With r2SCAN, we obtain for an O atom (bonded to 2 Ga and 1 Zn; to 1 Ga and 2 Zn without the defect; 3.70 Å from the defect) at interstitial H (charge +1; as a hydroxyl; nearest metals Ga at 2.3 Å, Zn at 2.4 Å, Zn at 2.6 Å, In at 2.8 Å and In at 2.8 Å) in InGaZnO4 with an amorphous structure (remark: not checked against measurements; a learned potential made the glass; includes a lasting rearrangement of the glass; without the cell's charged background, about 0.2 eV higher per unit of positive charge; with the core hole its sign may differ) an initial-state O 1s core-level binding energy shift relative to the O average in the defect-free film of 0.21 eV and an initial-state O 1s core-level binding energy shift relative to the same atom in the defect-free structure of 0.50 eV.